interstitial-type H defect near the boundary of non-crystalline Al₂O₃ on non-crystalline In₃GaZn₂O₈, 0.2 Å inside a-Al₂O₃ from interface 2, coordinated by 1 O (q = +1) or 1 Ga (q = -1) | DFT-HSE06 (remark: one site in one model; one charge is only metastable; its depth differs with its charge; this method missed its lab check) | E_t − E_v (+1/-1), a-In₃GaZn₂O₈: 3.48 eV | E_CBM(a-In₃GaZn₂O₈) − ε(+1/-1): -1.22 eV | E_t − E_v (+1/-1), a-Al₂O₃: 3.99 eV | E_CBM(a-Al₂O₃) − ε(+1/-1): 1.45 eV
interstitial-type H defect near the boundary of non-crystalline HfO₂ on non-crystalline In₃GaZn₂O₈, site in a-HfO₂ at 0.6 Å from interface no. 1, bound to 1 O in the +1 state and to 2 Hf plus 1 Zn in the -1 state | DFT-r2SCAN (remark: one site in one model; one charge is only metastable; the same calculation in HSE06 missed its lab check) | E_t − E_v (+1/0), a-In₃GaZn₂O₈: 3.85 eV | E_t − E_v (+1/-1), a-In₃GaZn₂O₈: 2.22 eV